Computed values

| Crystal | Space group | Method | Result |
|---|---|---|---|
| BiGa<sub>2</sub>AlSe<sub>6</sub> | C2/c | r²SCAN+rVV10 | electrons per atom (filled shells, Bi 6s) 2.0; band centre from the valence band top (filled shells, Bi 6s) -9.75 eV; electrons per atom (filled shells, Bi 6p) 2.3; electrons per atom (filled shells, Ga 4s) 1.0; band centre from the valence band top (filled shells, Ga 4s) -7.03 eV; electrons per atom (filled shells, Ga 4p) 1.7 |
| Mn<sub>2</sub>Ru(CN)<sub>6</sub> | P-31m | r²SCAN | electrons per atom (filled shells, N 2p) 3.8; band centre from the valence band top (filled shells, N 2p) -4.35 eV |
| KTaCl<sub>2</sub>F<sub>4</sub> | P4<sub>2</sub>/mcm | r²SCAN | electrons per atom (filled shells, K 3p) 6.0; band centre from the valence band top (filled shells, K 3p) -10.43 eV; electrons per atom (filled shells, Ta 5d) 2.2; band centre from the valence band top (filled shells, Ta 5d) -3.58 eV; electrons per atom (filled shells, Cl 3p) 5.4; band centre from the valence band top (filled shells, Cl 3p) -0.73 eV |
| Sc<sub>4</sub>FePd<sub>3</sub> | P4/mmm | r²SCAN | electrons per atom (filled shells, Sc 3d) 1.8; band centre from the Fermi level (filled shells, Sc 3d) -2.13 eV; electrons per atom (filled shells, Fe 3d) 6.9; band centre from the Fermi level (filled shells, Fe 3d) -1.81 eV; electrons per atom (filled shells, Pd 4d) 9.3; band centre from the Fermi level (filled shells, Pd 4d) -3.73 eV |